Simulation summary

Formula	Case	Method	Remark	Absolute IR intensity A per cell (E-field perpendicular to the surface) [km/mol]
α-cristobalite SiO2(101) with a single-silanol density of 4.9 nm⁻²	band of the Hf-O stretch of OH bonded to Hf (mixed with the bend of OH bonded to Hf; the 3rd highest in wavenumber of 3 such; 2 modes per cell) at the reacting site before the step Hf-O-H* + InMe3 → Hf-O-InMe2* + CH4 (earlier: HfCl4 binds at O-H and loses Cl as HCl, then H2O replaces the grafted group's Cl with OH, releasing HCl (three times)), cell area 1.6 nm²	rev-vdW-DF2	not checked against measurements	6.2